* non-crystalline SiO₂ with 4.1 surface OH groups per square nanometer, (cyclopentadienyl)indium adsorbed on a full inhibitor layer of (dimethylamino)trimethylsilane (bound by SiMe3(NMe2) + H* → SiC3H9* + C2H7N; 2.8 per nm²), 1.45 nm² cell: transition-state theory on optB88-vdW//r2SCAN+rVV10 (remark: not checked against measurements; one patch of a glass that a learned potential made; the slab has a lower form; with estimated vibrations) activation energy of non-dissociative desorption at 250 °C (Arrhenius) 0.47 eV, log10[k_des,mol (s⁻¹)] at 150 °C 10.5, log10[k_des,mol (s⁻¹)] at 250 °C 11.6, log10[k_des,mol (s⁻¹)] at 350 °C 12.3